Computed values

Task: estimate the Boltzmann equation in r2SCAN+U result for HfVO4 (C2/m).
Answer: κ$_{C}$/(κ$_{P}$ + κ$_{C}$) at T = 300 K (r2SCAN+U phonon BTE) 4.35 % and mode-averaged phonon linewidth normalized by frequency at 300 K in r2SCAN with a Hubbard U correction 2.3 %